Within DFT (PBEsol), ordered Si₂.₅Ge₀.₅Sb₄ (Pm, No. 6) is found to have a mean distance between the antimony site and the 3 closest atoms of 2.649 Å.